DFT results

When Ta$_{4}$GeSi$_{7}$ in Imm2, orthorhombic is calculated with r2SCAN, the ΔE$_{f}$ is -0.3 eV atom⁻¹. When SrGa$_{2}$ in I4$_{1}$/amd, tetragonal is calculated with r2SCAN, the ΔE$_{f}$ is -0.6 eV atom⁻¹. We ran PBE on AlInMnNi in P4/mmm, tetragonal (superlattice period 2 + 2) and found that its ΔE$_{f}$ is -0.2 eV atom⁻¹. We ran PBEsol on RbLiSe$_{2}$ in P6$_{3}$/mmc, hexagonal and found that its ΔE$_{f}$ is -0.7 eV atom⁻¹. We ran PBEsol on CrNiAs in Pmm2, orthorhombic and found that its ΔE$_{f}$ is -0.1 eV atom⁻¹. We ran PBEsol on TiVO$_{4}$ in P$\bar{4}$2$_{1}$m, tetragonal (superlattice period 2 + 2) and found that its ΔE$_{f}$ is -2.8 eV atom⁻¹. When BaPbHf$_{2}$O$_{6}$ in P4/mmm, tetragonal is calculated with vdW-DF-cx (remark: doubtful: it includes the strain energy of another functional's geometry), the ΔE$_{f}$ is -3.2 eV atom⁻¹. We ran PBE on In$_{2}$GaP$_{2}$As in Imm2, orthorhombic and found that its ΔE$_{f}$ is -0.3 eV atom⁻¹. When Th$_{2}$Sn$_{3}$Bi$_{3}$ in R$\bar{3}$m, rhombohedral (superlattice period 1 + 1) is calculated with PBEsol, the ΔE$_{f}$ is -0.4 eV atom⁻¹. We ran PBE on ScInAlN3 in P3m1 (remark: doubtful: it includes the strain energy of another functional's geometry) and found that its ΔE$_{f}$ is -0.8 eV atom⁻¹. When an ultrathin sheet of InGaS$_{2}$ is calculated with PBE+D3 (remark: doubtful: it includes the strain energy of another functional's geometry), the ΔE$_{f}$ is -0.6 eV atom⁻¹. We ran LDA on MnCoAs2P2 in P2/m (1 + 1 superlattice) (remark: doubtful: it includes the strain energy of another functional's geometry) and found that its ΔE$_{f}$ is -0.4 eV atom⁻¹. When Fe$_{2}$Co$_{2}$NiPd in P3m1, trigonal (superlattice period 2 + 2) is calculated with PET-OMat-S (machine-learned potential), the ΔE$_{f}$ is 0.1 eV atom⁻¹. We ran PBEsol on BAlSbAs in Pm, monoclinic (superlattice period 1 + 1) and found that its ΔE$_{f}$ is 0.2 eV atom⁻¹. When Mg2CdZnSe2S2 in Cm (4 + 4 superlattice) is calculated with MACE-MPA-0+D3(BJ) (machine-learned potential), the ΔE$_{f}$ is -1.0 eV atom⁻¹. We ran PBE+D3(BJ) on MgCdGe2As4 in P2221 (2 + 2 superlattice) and found that its ΔE$_{f}$ is -0.1 eV atom⁻¹. We ran LDA on ordered ZnTe0.25Se0.25S0.5 in #6 (2 + 2 superlattice) and found that its ΔE$_{f}$ is -0.7 eV atom⁻¹. Measurements on CrN (Fm-3m) find a formation enthalpy of -29.8 kcal/mol (298 K). When CrN in P6$_{3}$/mmc, hexagonal is calculated with LDA, the ΔE$_{f}$ is -1.0 eV atom⁻¹. When HfZrN$_{2}$ in P$\bar{6}$m2, hexagonal is calculated with PET-OMAD-S (machine-learned potential), the ΔE$_{f}$ is -1.9 eV atom⁻¹. When half-Heusler TiPtGe is calculated with PBE, the ΔE$_{f}$ is -0.9 eV atom⁻¹. When CsTlCl3 in Fm-3m is calculated with PET-OMAD-S (machine-learned potential), the ΔE$_{f}$ is -1.4 eV atom⁻¹. When Mn$_{2}$NiCuSb$_{2}$ in P$\bar{4}$m2, tetragonal is calculated with SevenNet-0 (machine-learned potential), the ΔE$_{f}$ is -0.1 eV atom⁻¹. We ran PBEsol on ThZn$_{2}$ in P6/mmm, hexagonal and found that its ΔE$_{f}$ is -0.3 eV atom⁻¹. We ran PET-MAD-S 1.6 (machine-learned potential) on Al$_{2}$Ga$_{2}$SbAs$_{3}$ in P3m1, trigonal (superlattice period 2 + 2) and found that its ΔE$_{f}$ is -0.4 eV atom⁻¹. When Ta$_{2}$Nb$_{4}$C$_{3}$N$_{3}$ in Pm, monoclinic (superlattice period 1 + 1) is calculated with PBE, the ΔE$_{f}$ is -0.7 eV atom⁻¹. We ran PBE on Sn$_{3}$Ge in P$\bar{4}$m2, tetragonal (remark: doubtful: it includes the strain energy of another functional's geometry) and found that its ΔE$_{f}$ is 0.0 eV atom⁻¹. When Cd$_{2}$SSe in C2/m, monoclinic is calculated with PW91 (remark: doubtful: it includes the strain energy of another functional's geometry), the ΔE$_{f}$ is -0.5 eV atom⁻¹. When PbSnSSe in P4/mmm is calculated with r2SCAN+rVV10 (remark: doubtful: it includes the strain energy of another functional's geometry), the ΔE$_{f}$ is -0.6 eV atom⁻¹. When Fe4Sb2TeSe in P-6m2 (2 + 2 superlattice) is calculated with r2SCAN (remark: doubtful: it includes the strain energy of another functional's geometry), the ΔE$_{f}$ is 0.2 eV atom⁻¹. We ran r2SCAN+rVV10 on an ultrathin sheet of InGaSe$_{2}$ (remark: doubtful: it includes the strain energy of another functional's geometry) and found that its ΔE$_{f}$ is -0.6 eV atom⁻¹. When Ge4S2TeSe in Pm (1 + 1 superlattice) is calculated with LAK (remark: doubtful: it includes the strain energy of another functional's geometry), the ΔE$_{f}$ is 0.0 eV atom⁻¹. When BaSrPt$_{2}$As$_{2}$ in P$\bar{3}$m1, trigonal is calculated with PET-OMat-S (machine-learned potential), the ΔE$_{f}$ is -1.0 eV atom⁻¹.